First-principles data

[r2SCAN] PdTi₂AsTe₂(011̄8) surface (R3̄m): WF = 4.6 eV
[the study of a defect (r2SCAN+rVV10, against HSE06's band edges, with one trapped carrier's self-interaction removed)] SrIn2S4 (Cccm), Cd on In's site: ΔHf of the defect at EF = E_VBM + Eg/2 in its most favorable growth limit = 0.82 eV
[r2SCAN] Mg4SnTaN6 (C2), (10-1) surface: WF = 4.2 eV
[GW (G₀W₀@r2SCAN)] Tl₂CuVSe₄ (C2), start: r²SCAN: calculated band-gap energy = 1.2 eV
[G₀W₀@r2SCAN] normal spinel MgAl₂O₄: calculated direct bandgap Eg,dir (G0W0 with SOC) = 8.77 eV, calculated offset of the smallest direct gap above the band gap in G0W0 with SOC = 0.00 eV
[r2SCAN] Hf₄Pt₂In₅ (P2/m): total magnetic moment per atom = 0.0 μ_B/atom
[r2SCAN] Ti₂TaSn₂C₂ (P3̄m1): ρ = 8.35 g/cm³, cohesive energy of the solid = 6.23 eV atom⁻¹, electronic DOS g(EF) = 0.448 per eV per atom
[r2SCAN] NaLa2Pd3 (Cmcm): ρ = 6.93 g/cm³, formation energy ΔEcp relative to the most competing phases = 110 meV atom⁻¹, cohesive energy of the solid = 4.16 eV atom⁻¹, electronic DOS g(EF) = 0.43 per eV per atom
[HSE06] CaCd(AsO₄)(OH) (Pnnm): calculated lowest direct bandgap = 4.43 eV
[r2SCAN+rVV10] LiIn₄Al₃As₆Te₂ (P4̄): B0 = 53 GPa
[r2SCAN+rVV10] Hf₂N₂Te (P2₁/m): ρ = 9.51 g/cm³, formation energy ΔEcp relative to the most competing phases = -24 meV atom⁻¹, cohesive energy of the solid = 6.80 eV atom⁻¹
[HSE06] RuBe2H6 (C2/m): calculated lowest direct bandgap = 3.31 eV, calculated electronic band gap Eg with SOC included = 3.09 eV
[r2SCAN+rVV10] Be₃PON₃ (Cmc2₁): formation energy per atom = -1.7 eV atom⁻¹
[r2SCAN+rVV10] Ba₂LaCu₄ (R3̄m): B0 = 28 GPa
[r2SCAN] Bi4Si3S12 (I-43d): shear modulus = 23 GPa, modulus of elasticity in tension = 52 GPa
[r2SCAN] Ta₂NiRh₂Ir₃ (P4̄m2): total magnetic moment per atom = 0.0 μ_B/atom
[r2SCAN] Se₆S (C2): ρ = 4.14 g/cm³, formation energy ΔEcp relative to the most competing phases = 9 meV atom⁻¹, cohesive energy of the solid = 2.58 eV atom⁻¹
[r2SCAN] BiScO₄(1 0 0) surface (P2/c), on: anion: ΔE_H* (anion site) = -1.58 eV
[r2SCAN] Zr₃C₂Bi₂ (P3̄m1): total magnetic moment per atom = 0.0 μ_B/atom
[HSE06+TS (on r2SCAN+U+rVV10's structures)] CoTeO3 (R-3), scheme: MBD-FI, parts: layers: exfoliation energy from HSE06 with the Tkatchenko–Scheffler correction = 17.1 meV/Å^2
[PBEsol] Ti₂VSi₂ (P4/mbm): formation energy per atom = -0.8 eV atom⁻¹
[r2SCAN+rVV10] CsCu15Sn16 (P-3m1): average volume per atom = 20 Å³ per atom
[r2SCAN+U] Y₃Fe₃Sc₂O₁₂(1 1 0) surface (Ia3̄d): ionization potential = 4.3 eV
[r2SCAN] AuScS₂(011̄2) surface (R3̄m): specific surface energy = 0.4 J/m^2